DFT results

magnesium silver indium sulfide (Mg2AgInS4) (#8) was studied in TPSS (remark: doubtful), where its hole effective mass (harmonic mean over directions) equals 0.927 m₀.